First-principles data

Q: What does PBE+D3(BJ) give for Hf₂ZrTiS₈ in No. 10 (-3% biaxial strain in the (001) plane, other dimensions held)?
A: The energy relative to the unstrained cell is 22.09 meV/atom and the mean in-plane stress, positive in tension is -5.855 GPa.

Q: What does GGA-PBE give for InGaAs₂ in No. 8 (-1.2% uniaxial strain along [100])?
A: The energy relative to the unstrained cell is 1.013 meV/atom and the uniaxial stress, positive in tension is -0.973 GPa.